* CsGdSeS (P2/m): DFT (r2SCAN) shear modulus (Hill average) 24.02 GPa, Young's modulus (Hill average) 59.99 GPa, largest spin moment on one atom 7.011 μB, Poisson's ratio (Hill average) 0.249, longitudinal speed of sound in a polycrystal 3.694 km/s, transverse speed of sound in a polycrystal 2.136 km/s
* Ga2Al2As3Sb (R3m): DFT-PBEsol shear modulus (Hill average) 35.46 GPa, Young's modulus (Hill average) 89.70 GPa, elastic constant C11 115.0 GPa, elastic constant C12 40.82 GPa, elastic constant C13 32.98 GPa, elastic constant C33 128.7 GPa
* MnRu2PdCo2 (P4mm): SevenNet-l3i5 (machine-learned potential) (remark: not the ground state) shear modulus (Hill average) 90.77 GPa, Young's modulus (Hill average) 223.3 GPa, elastic constant C11 313.6 GPa, elastic constant C12 -25.10 GPa, elastic constant C13 106.8 GPa, elastic constant C33 248.1 GPa
* Ir3Co4Pt (P4mm): MACE-MPA-0 (machine-learned potential) shear modulus (Hill average) 124.4 GPa, Young's modulus (Hill average) 323.5 GPa, elastic constant C11 482.0 GPa, elastic constant C12 133.7 GPa, elastic constant C13 216.0 GPa, elastic constant C33 344.7 GPa
* Ba3Al2O6 (I4/mmm): MACE-MPA-0 (machine-learned potential) shear modulus (Hill average) 49.41 GPa, Young's modulus (Hill average) 127.0 GPa, elastic constant C11 143.7 GPa, elastic constant C12 107.1 GPa, elastic constant C13 54.78 GPa, elastic constant C33 170.1 GPa
* V2Fe3Co (P63/mmc): MACE-MPA-0 (machine-learned potential) shear modulus (Hill average) 62.31 GPa, Young's modulus (Hill average) 162.3 GPa, elastic constant C11 229.6 GPa, elastic constant C12 79.21 GPa, elastic constant C13 90.66 GPa, elastic constant C33 255.1 GPa
* Rb3CsAg2Bi2 (Pm): PET-OMat-S (machine-learned potential) shear modulus (Hill average) 5.64 GPa, Young's modulus (Hill average) 14.60 GPa, Poisson's ratio (Hill average) 0.295, longitudinal speed of sound in a polycrystal 1.981 km/s, transverse speed of sound in a polycrystal 1.069 km/s, elastic Debye temperature 101.4 K
* TaW2 (Fd-3m): PET-OMat-S (machine-learned potential) shear modulus (Hill average) 87.11 GPa, Young's modulus (Hill average) 233.6 GPa, elastic constant C11 329.5 GPa, elastic constant C12 201.5 GPa, elastic constant C44 107.1 GPa, Poisson's ratio (Hill average) 0.341
* La2CdZnP2O2 (P-4m2): MACE-MPA-0 (machine-learned potential) shear modulus (Hill average) 36.40 GPa, Young's modulus (Hill average) 93.74 GPa, elastic constant C11 149.2 GPa, elastic constant C12 46.90 GPa, elastic constant C13 45.33 GPa, elastic constant C33 100.4 GPa
* SrY2Cl8 (P4/mmm): SevenNet-l3i5 (machine-learned potential) shear modulus (Hill average) 15.67 GPa, Young's modulus (Hill average) 41.02 GPa, elastic constant C11 91.91 GPa, elastic constant C12 20.60 GPa, elastic constant C13 13.45 GPa, elastic constant C33 54.53 GPa
* Ta2Nb9 (C2/m): PET-OMAD-S (machine-learned potential) shear modulus (Hill average) 21.67 GPa, Young's modulus (Hill average) 62.05 GPa, Poisson's ratio (Hill average) 0.432, longitudinal speed of sound in a polycrystal 4.192 km/s, transverse speed of sound in a polycrystal 1.450 km/s, elastic Debye temperature 188.9 K
* NiVO4 (P2/c): SevenNet-l3i5 (machine-learned potential) shear modulus (Hill average) 40.19 GPa, Young's modulus (Hill average) 108.0 GPa, Poisson's ratio (Hill average) 0.344, longitudinal speed of sound in a polycrystal 5.983 km/s, transverse speed of sound in a polycrystal 2.918 km/s, elastic Debye temperature 450.3 K